Computed values

When a (001) slab of Sr2LaF8 (Immm) (6.1 Å thick film) is calculated with DFT-r2SCAN, the surface energy is 0.73 J/m2. We ran SG4 on a freestanding sheet of PtTe2 (P6_3mc) (number of layers: 2) and found that its density of states within about 0.2 eV of the Fermi level is 0.337 states/eV per atom. We ran DFT-PBEsol on the point defect As_Se (site 2 of 2) in Ca5MnSe6 (C2/m) (substituted fraction x = 1/18) and found that its calculated widest gap near the Fermi level is 0.512 eV and its calculated gap between filled and empty levels is 0.234 eV. When SiGe3O8 (P-4) is calculated with DFT-HSE06, the density is 3.196 g/cm³, the mean distance to the nearest neighbour is 1.686 Å, the lattice constant a is 5.069 Å, the lattice constant c is 7.564 Å, the mean distance from Si to its 4 nearest neighbours is 1.621 Å and the mean distance from Ge to its 4 nearest neighbours is 1.733 Å. We ran DFT-HSE06 on La4Ni3PdZn2 (Cm) and found that its volume is 21.3 Å³/atom. We ran DFT (LDA) on the (100) surface of CoPdP (P4/nmm) (5.3 Å film) (remark: doubtful: it includes the strain energy of another functional's geometry) and found that its surface energy is 2.11 J/m2. When BaSr2Pd (Cmcm) is calculated with DFT-PBEsol, the lowest optical phonon at the zone centre (negative if imaginary) is 34.27 cm⁻¹. We ran DFT-HSE06 on Mg2Pb3Se3Te2 (Imm2) and found that its onset of strong absorption (10 per μm) is 2.000 eV, its reflectance at 589 nm is 44.65 %, its refractive index at 589 nm is 4.942, its extinction coefficient at 589 nm is 0.635, its refractive index at 193 nm is 1.533 and its extinction coefficient at 193 nm is 1.666.